Computed values

Within HSE06 + transition-state theory with a kT/h prefactor, a Si dangling bond backed by two O and one Si near the SiO2/Si(001) interface (model 2) (0.9 Å into the amorphous SiO2 from interface 1, total charge 0, reaction: Si-H + H′2 → Si-H′ + HH′) (remark: one path at one site in one model; this method missed its lab check) is found to have a log10(kf/s⁻¹) with zero-point energy correction at 125 °C of -16.3, a log10(kf/s⁻¹) with zero-point energy correction at 400 °C of -4.1, a log10 of the backward rate constant in s⁻¹, including ZPE correction, at 125 °C of -18.0 and a log10 of the backward rate constant in s⁻¹, including ZPE correction, at 400 °C of -5.2.
near-interface V_O in a HfO2/SiO2/Si(001) heterostructure (4.5 Å into the amorphous HfO2 from interface 2, the first interface of SiO2 with HfO2, total charge 0, reaction: the O vacancy + H2 → 2 H on its cations) was studied in HISS + transition-state theory with a kT/h prefactor (remark: one path at one site in one model; not checked against measurements), where its log10(kf/s⁻¹) with zero-point energy correction at 125 °C equals 9.1, its log10(kf/s⁻¹) with zero-point energy correction at 400 °C equals 10.9, its log10 of the backward rate constant in s⁻¹, including ZPE correction, at 125 °C equals -13.9 and its log10 of the backward rate constant in s⁻¹, including ZPE correction, at 400 °C equals -2.7.
regular hafnium-oxygen bond near the interface of amorphous HfO2 on amorphous SiO2 (2.1 Å into the amorphous HfO2 from interface 1, total charge 0, reaction: Hf-O + HF → Hf-F + H-O) was studied in r2SCAN + transition-state theory with a kT/h prefactor (remark: one path at one site in one model; not checked against measurements), where its log10(kf/s⁻¹) with zero-point energy correction at 125 °C equals -1.6 and its log10(kf/s⁻¹) with zero-point energy correction at 400 °C equals 4.5.
V_O defect in the interface region of a-HfO2 on a-In3GaZn2O8 (2.8 Å into the amorphous In3GaZn2O8 from interface 2, total charge 0, reaction: the O vacancy + H2 → 2 H on its cations) was studied in HISS + transition-state theory with a kT/h prefactor (remark: one path at one site in one model; not checked against measurements), where its log10(kf/s⁻¹) with zero-point energy correction at 125 °C equals 5.7, its log10(kf/s⁻¹) with zero-point energy correction at 400 °C equals 8.8, its log10 of the backward rate constant in s⁻¹, including ZPE correction, at 125 °C equals -1.6 and its log10 of the backward rate constant in s⁻¹, including ZPE correction, at 400 °C equals 4.6.
defect-free O site near the all-amorphous interface of Al2O3 on InGaZn4O7 (2.6 Å into the amorphous InGaZn4O7 from interface 2, total charge +1, reaction: O-H → H on another O, sought towards the channel's middle) was studied in HSE06 + transition-state theory with a kT/h prefactor (remark: one path at one site in one model; not checked against measurements), where its log10(kf/s⁻¹) with zero-point energy correction at 125 °C equals 1.0, its log10(kf/s⁻¹) with zero-point energy correction at 400 °C equals 6.1, its log10 of the backward rate constant in s⁻¹, including ZPE correction, at 125 °C equals 2.0 and its log10 of the backward rate constant in s⁻¹, including ZPE correction, at 400 °C equals 6.7.
an O vacancy near the interface of amorphous ZrO2 on amorphous SiO2 (1.2 Å into the amorphous ZrO2 from interface 1, total charge +1, reaction: H in the O vacancy → the vacancy + H on a nearby anion) was studied in HISS + transition-state theory with a kT/h prefactor (remark: one path at one site in one model; an end point may not be fully relaxed; more than one step, with one saddle converged; not checked against measurements), where its log10(kf/s⁻¹) with zero-point energy correction at 125 °C equals -22.4 and its log10(kf/s⁻¹) with zero-point energy correction at 400 °C equals -7.7.
V_O defect in the interface region of a-SiO2 on a-InGaZnO4 (2.2 Å into the amorphous InGaZnO4 from interface 1, total charge +2, reaction: H in the O vacancy + H on a nearby anion → the vacancy + H2) was studied in r2SCAN + transition-state theory with a kT/h prefactor (remark: one path at one site in one model; not checked against measurements), where its log10(kf/s⁻¹) with zero-point energy correction at 125 °C equals -0.1, its log10(kf/s⁻¹) with zero-point energy correction at 400 °C equals 5.5, its log10 of the backward rate constant in s⁻¹, including ZPE correction, at 125 °C equals 7.8 and its log10 of the backward rate constant in s⁻¹, including ZPE correction, at 400 °C equals 10.1.
Within r2SCAN + transition-state theory with a kT/h prefactor, a trivalent carbon defect bonded to three silicon atoms near the interface of SiO2 on the polar faces of 4H-SiC (0.8 Å into the 4H-SiC from interface 2, the C face, (000-1), of 4H-SiC against SiO2, total charge 0, reaction: among the atoms of C• + HCl, a step that breaks Cl-H and forms Si-Cl and O-H) (remark: one path at one site in one model; a more direct path may be much lower; not checked against measurements) is found to have a log10(kf/s⁻¹) with zero-point energy correction at 125 °C of -6.9, a log10(kf/s⁻¹) with zero-point energy correction at 400 °C of 1.5, a log10 of the backward rate constant in s⁻¹, including ZPE correction, at 125 °C of 10.7 and a log10 of the backward rate constant in s⁻¹, including ZPE correction, at 400 °C of 11.8.
a regular Al-O bond near the interface of Al2O3 on GaN(0001) (1.6 Å into the amorphous Al2O3 from interface 1, the Ga face, (0001), of GaN against Al2O3, total charge 0, reaction: among the atoms of Al-O + H2, a step that breaks Ga-O, O-Al and H-H and forms Ga-H and O-H) was studied in HISS + transition-state theory with a kT/h prefactor (remark: one path at one site in one model; a more direct path may be much lower; not checked against measurements), where its log10(kf/s⁻¹) with zero-point energy correction at 125 °C equals 1.9, its log10(kf/s⁻¹) with zero-point energy correction at 400 °C equals 6.6, its log10 of the backward rate constant in s⁻¹, including ZPE correction, at 125 °C equals 6.9 and its log10 of the backward rate constant in s⁻¹, including ZPE correction, at 400 °C equals 9.6.
Within r2SCAN + transition-state theory with a kT/h prefactor, an O vacancy near the interface of Al2O3 on Ga-terminated GaAs(001) (1.1 Å into the amorphous Al2O3 from interface 1, the upper cation-terminated (001) face of GaAs against Al2O3, total charge +1, reaction: H in the O vacancy → the vacancy + H on a nearby anion) (remark: one path at one site in one model; not checked against measurements) is found to have a log10(kf/s⁻¹) with zero-point energy correction at 125 °C of -3.8, a log10(kf/s⁻¹) with zero-point energy correction at 400 °C of 3.2, a log10 of the backward rate constant in s⁻¹, including ZPE correction, at 125 °C of 7.1 and a log10 of the backward rate constant in s⁻¹, including ZPE correction, at 400 °C of 9.7.
an unsaturated bond on a Si atom bonded to three N atoms, close to the interface of Si3N4 on the polar faces of Al0.25Ga0.75N (1.0 Å into the amorphous Si3N4 from interface 2, the N face, (000-1), of Al0.25Ga0.75N against Si3N4, total charge 0, reaction: Si• + H2O → Si-OH + H) was studied in HISS + transition-state theory with a kT/h prefactor (remark: one path at one site in one model; the released atom ends up bonded, not free; not checked against measurements), where its log10(kf/s⁻¹) with zero-point energy correction at 125 °C equals -1.7, its log10(kf/s⁻¹) with zero-point energy correction at 400 °C equals 4.5, its log10 of the backward rate constant in s⁻¹, including ZPE correction, at 125 °C equals 2.3 and its log10 of the backward rate constant in s⁻¹, including ZPE correction, at 400 °C equals 6.9.
Within HISS + transition-state theory with a kT/h prefactor, dangling bond on a silicon atom with two Si and one O nearest neighbors, in the vicinity of the HfO2/Si(001) interface (0.6 Å into the Si from interface 2, the lower (001) face of Si against HfO2, total charge 0, reaction: Si-H → bare Si + H in a nearby bond) (remark: one path at one site in one model; the same calculation in HSE06 missed its lab check) is found to have a log10(kf/s⁻¹) with zero-point energy correction at 125 °C of -23.5, a log10(kf/s⁻¹) with zero-point energy correction at 400 °C of -8.4, a log10 of the backward rate constant in s⁻¹, including ZPE correction, at 125 °C of 5.8 and a log10 of the backward rate constant in s⁻¹, including ZPE correction, at 400 °C of 8.9.
V_N near the Si3N4/GaN interface on the polar faces of GaN (1.2 Å into the amorphous Si3N4 from interface 1, the Ga face, (0001), of GaN against Si3N4, total charge +2, reaction: H in the N vacancy → the vacancy + H on a nearby anion) was studied in HSE06 + transition-state theory with a kT/h prefactor (remark: one path at one site in one model; a higher saddle may be missing; more than one step, with one saddle converged; not checked against measurements), where its log10(kf/s⁻¹) with zero-point energy correction at 125 °C equals -20.2 and its log10(kf/s⁻¹) with zero-point energy correction at 400 °C equals -6.5.
Within r2SCAN + transition-state theory with a kT/h prefactor, an unsaturated bond on a Ga atom bonded to three N atoms, close to the interface of SiO2 on the polar faces of GaN (0.7 Å into the GaN from interface 1, the Ga face, (0001), of GaN against SiO2, total charge 0, reaction: among the atoms of Ga• + HF, a step that breaks N-Ga, Ga-F and O-H and forms Ga-H, Ga-F and Ga-O) (remark: one path at one site in one model; a more direct path may be much lower; more than one step, with one saddle converged; not checked against measurements) is found to have a log10(kf/s⁻¹) with zero-point energy correction at 125 °C of -7.2, a log10(kf/s⁻¹) with zero-point energy correction at 400 °C of 1.3, a log10 of the backward rate constant in s⁻¹, including ZPE correction, at 125 °C of 6.6 and a log10 of the backward rate constant in s⁻¹, including ZPE correction, at 400 °C of 9.4.
Within HSE06 + transition-state theory with a kT/h prefactor, silicon dangling bond with two Si neighbors and one O neighbor, near the interface of a Hf0.5Zr0.5O2/SiO2 bilayer on Si(001) (0.5 Å into the Si from interface 4, the lower (001) face of Si against SiO2, total charge 0, reaction: Si• + H2 → Si-H + H) (remark: one path at one site in one model; the released atom ends up bonded, not free; this method missed its lab check) is found to have a log10(kf/s⁻¹) with zero-point energy correction at 125 °C of 1.7, a log10(kf/s⁻¹) with zero-point energy correction at 400 °C of 6.5, a log10 of the backward rate constant in s⁻¹, including ZPE correction, at 125 °C of -2.5 and a log10 of the backward rate constant in s⁻¹, including ZPE correction, at 400 °C of 4.0.
Within RPBE + transition-state theory with a kT/h prefactor, a regular Hf-O bond near the interface of amorphous HfO2 on amorphous InGa3Zn2O8 (3.0 Å into the amorphous HfO2 from interface 1, total charge 0, reaction: among the atoms of Hf-O + HF, a step that breaks O-Hf, O-H, O-Hf, O-Hf, Hf-O, Hf-O and Hf-F and forms Zn-O, O-Hf, O-Hf, O-Hf, O-Hf, O-Hf, O-H, Hf-F, Hf-O, Hf-F and Hf-O) (remark: one path at one site in one model; a more direct path may be much lower; may include a change elsewhere in the stack; more than one step, with one saddle converged; not checked against measurements) is found to have a log10(kf/s⁻¹) with zero-point energy correction at 125 °C of -3.0, a log10(kf/s⁻¹) with zero-point energy correction at 400 °C of 3.8, a log10 of the backward rate constant in s⁻¹, including ZPE correction, at 125 °C of -2.3 and a log10 of the backward rate constant in s⁻¹, including ZPE correction, at 400 °C of 4.2.
Within HISS + transition-state theory with a kT/h prefactor, a Ge DB backed by three Ge atoms near the Ge(001)/GeO2 interface (0.9 Å into the Ge from interface 1, total charge 0, reaction: Ge-H + H′2 → Ge-H′ + HH′) (remark: one path at one site in one model; not checked against measurements) is found to have a log10(kf/s⁻¹) with zero-point energy correction at 125 °C of -25.8, a log10(kf/s⁻¹) with zero-point energy correction at 400 °C of -9.8, a log10 of the backward rate constant in s⁻¹, including ZPE correction, at 125 °C of -26.8 and a log10 of the backward rate constant in s⁻¹, including ZPE correction, at 400 °C of -10.3.
a Si dangling bond (back-bonded to two Ge and one O) near the HfO2/SiO2/Si0.75Ge0.25(001) interface with Si0.75Ge0.25 strained to Si (0.4 Å into the Si0.75Ge0.25 from interface 4, the lower (001) face of Si0.75Ge0.25 against SiO2, total charge 0, reaction: among the atoms of Si• + H2S, a step that breaks Hf-S and forms Si-S and Hf-H) was studied in RPBE + transition-state theory with a kT/h prefactor (remark: one path at one site in one model; a more direct path may be much lower; not checked against measurements), where its log10(kf/s⁻¹) with zero-point energy correction at 125 °C equals 7.6, its log10(kf/s⁻¹) with zero-point energy correction at 400 °C equals 10.0, its log10 of the backward rate constant in s⁻¹, including ZPE correction, at 125 °C equals 10.4 and its log10 of the backward rate constant in s⁻¹, including ZPE correction, at 400 °C equals 11.6.
Within LC-ωPBE + transition-state theory with a kT/h prefactor, dangling bond on a germanium atom with two Ge and one O nearest neighbors, in the vicinity of the Al2O3/Ge(001) interface (0.9 Å into the Ge from interface 1, the upper (001) face of Ge against Al2O3, total charge 0, reaction: Ge• + H2 → Ge-H + H) (remark: one path at one site in one model; the released atom ends up bonded, not free; not checked against measurements) is found to have a log10(kf/s⁻¹) with zero-point energy correction at 125 °C of 0.4 and a log10(kf/s⁻¹) with zero-point energy correction at 400 °C of 5.7.
Within RPBE + transition-state theory with a kT/h prefactor, a Si dangling bond (backed by two Si and one Ge, a centre of the Pb family) near the interface of SiO2 on Si0.75Ge0.25(001) strained to Si (0.9 Å into the Si0.75Ge0.25 from interface 1, total charge 0, reaction: Si-Cl + H2O → Si-OH + HCl) (remark: one path at one site in one model; not checked against measurements) is found to have a log10(kf/s⁻¹) with zero-point energy correction at 125 °C of 5.3, a log10(kf/s⁻¹) with zero-point energy correction at 400 °C of 8.7, a log10 of the backward rate constant in s⁻¹, including ZPE correction, at 125 °C of 10.4 and a log10 of the backward rate constant in s⁻¹, including ZPE correction, at 400 °C of 11.6.
a Ga DB (As_2O back-bonded) near Al2O3/In0.5Ga0.5As(001) with cation termination (0.5 Å into the In0.5Ga0.5As from interface 1, the upper cation-terminated (001) face of In0.5Ga0.5As against Al2O3, total charge 0, reaction: Ga• + H2 → Ga-H + H) was studied in r2SCAN+rVV10 + transition-state theory with a kT/h prefactor (remark: one path at one site in one model; the released atom ends up bonded, not free; not checked against measurements), where its log10(kf/s⁻¹) with zero-point energy correction at 125 °C equals 2.5 and its log10(kf/s⁻¹) with zero-point energy correction at 400 °C equals 7.0.
Within r2SCAN + transition-state theory with a kT/h prefactor, regular indium-oxygen bond near the interface of amorphous Al2O3 on amorphous In3GaZn2O8 (1.7 Å into the amorphous In3GaZn2O8 from interface 1, total charge 0, reaction: In-O + H2 → In-H + H-O) (remark: one path at one site in one model; may include a change elsewhere in the stack; not checked against measurements) is found to have a log10(kf/s⁻¹) with zero-point energy correction at 125 °C of 6.9 and a log10(kf/s⁻¹) with zero-point energy correction at 400 °C of 9.6.
V_O defect in the interface region of a-HfO2 on a-InGaZnO4 (1.0 Å into the amorphous InGaZnO4 from interface 1, total charge +1, reaction: H in the O vacancy → the vacancy + H on a nearby anion) was studied in r2SCAN + transition-state theory with a kT/h prefactor (remark: one path at one site in one model; may include a change elsewhere in the stack; not checked against measurements), where its log10(kf/s⁻¹) with zero-point energy correction at 125 °C equals 5.8 and its log10(kf/s⁻¹) with zero-point energy correction at 400 °C equals 8.9.
dangling bond on a silicon atom with two Si and one O nearest neighbors, in the vicinity of the Al2O3/Si(001) interface (0.6 Å into the Si from interface 2, the lower (001) face of Si against Al2O3, total charge 0, reaction: Si-H → bare Si + H in a nearby bond) was studied in r2SCAN + transition-state theory with a kT/h prefactor (remark: one path at one site in one model; the same calculation in HSE06 missed its lab check), where its log10(kf/s⁻¹) with zero-point energy correction at 125 °C equals -19.7, its log10(kf/s⁻¹) with zero-point energy correction at 400 °C equals -6.1, its log10 of the backward rate constant in s⁻¹, including ZPE correction, at 125 °C equals 5.9 and its log10 of the backward rate constant in s⁻¹, including ZPE correction, at 400 °C equals 9.0.
Within HSE06 + transition-state theory with a kT/h prefactor, a Ge-centred dangling bond with Si₂Ge back-bonds near the SiO2/Si0.5Ge0.5(001) interface with Si0.5Ge0.5 at its own relaxed lattice constant (1.4 Å into the Si0.5Ge0.5 from interface 1, total charge 0, reaction: Ge• + H2 → Ge-H + H) (remark: one path at one site in one model; the released atom ends up bonded, not free; an end point may not be fully relaxed; this method missed its lab check) is found to have a log10(kf/s⁻¹) with zero-point energy correction at 125 °C of -2.4, a log10(kf/s⁻¹) with zero-point energy correction at 400 °C of 4.1, a log10 of the backward rate constant in s⁻¹, including ZPE correction, at 125 °C of 3.2 and a log10 of the backward rate constant in s⁻¹, including ZPE correction, at 400 °C of 7.4.
Within r2SCAN + transition-state theory with a kT/h prefactor, an O vacancy near the interface of amorphous Al2O3 on amorphous InGa3Zn2O8 (0.3 Å into the amorphous InGa3Zn2O8 from interface 1, total charge +2, reaction: H in the O vacancy + H on a nearby anion → the vacancy + H2) (remark: one path at one site in one model; not checked against measurements) is found to have a log10(kf/s⁻¹) with zero-point energy correction at 125 °C of -9.3, a log10(kf/s⁻¹) with zero-point energy correction at 400 °C of 0.0, a log10 of the backward rate constant in s⁻¹, including ZPE correction, at 125 °C of 5.5 and a log10 of the backward rate constant in s⁻¹, including ZPE correction, at 400 °C of 8.8.
Within r2SCAN + transition-state theory with a kT/h prefactor, a Si dangling bond (backed by three Si, a centre of the Pb family) near the interface of Si4O5N2/Si(001) interface (0.9 Å into the Si from interface 1, total charge 0, reaction: Si-H + H′2 → Si-H′ + HH′) (remark: one path at one site in one model; the same calculation in HSE06 missed its lab check) is found to have a log10(kf/s⁻¹) with zero-point energy correction at 125 °C of -11.4, a log10(kf/s⁻¹) with zero-point energy correction at 400 °C of -1.2, a log10 of the backward rate constant in s⁻¹, including ZPE correction, at 125 °C of -10.3 and a log10 of the backward rate constant in s⁻¹, including ZPE correction, at 400 °C of -0.6.
an O vacancy near the interface of amorphous SiO2 on β-Ga2O3(-201) (1.0 Å into the β-Ga2O3 from interface 1, total charge 0, reaction: the O vacancy + H2 → 2 H on its cations) was studied in r2SCAN + transition-state theory with a kT/h prefactor (remark: one path at one site in one model; not checked against measurements), where its log10(kf/s⁻¹) with zero-point energy correction at 125 °C equals -9.1, its log10(kf/s⁻¹) with zero-point energy correction at 400 °C equals 0.1, its log10 of the backward rate constant in s⁻¹, including ZPE correction, at 125 °C equals -10.8 and its log10 of the backward rate constant in s⁻¹, including ZPE correction, at 400 °C equals -0.9.
Within HISS + transition-state theory with a kT/h prefactor, V_O defect in the interface region of a-HfO2 on a-InGaZn4O7 (2.9 Å into the amorphous InGaZn4O7 from interface 2, total charge +1, reaction: H in the O vacancy → the vacancy + H on a nearby anion) (remark: one path at one site in one model; an end point may not be fully relaxed; may include a change elsewhere in the stack; more than one step, with one saddle converged; not checked against measurements) is found to have a log10(kf/s⁻¹) with zero-point energy correction at 125 °C of -2.7, a log10(kf/s⁻¹) with zero-point energy correction at 400 °C of 3.9, a log10 of the backward rate constant in s⁻¹, including ZPE correction, at 125 °C of 5.1 and a log10 of the backward rate constant in s⁻¹, including ZPE correction, at 400 °C of 8.5.